Crystal	Space group	Case	Theory	Remark	Perpendicular offset Δz of O above the highest-lying atom of the film [Å]	Shortest O(ads)–Ru interatomic distance [Å]
Ru	P63/mmc	free-standing 0.68 nm thick (11-20) film, 5 atomic layers, with 5 O atoms/nm² adsorbed in an ordered layer on the top face	r2SCAN meta-GGA	magnetic here, unlike the bulk, perhaps spuriously	0.83	1.99